When the point defect B(N) in ordered Sc0.125Al0.875N (Cm) (chemically ordered alloy, 2a site, 4 Al neighbors, mean bond length 1.94 Å) is calculated with DFT (r2SCAN) (remark: the spin is unsure), the B local moment for q = +5 (PAW sphere) is 0.00 μ_B.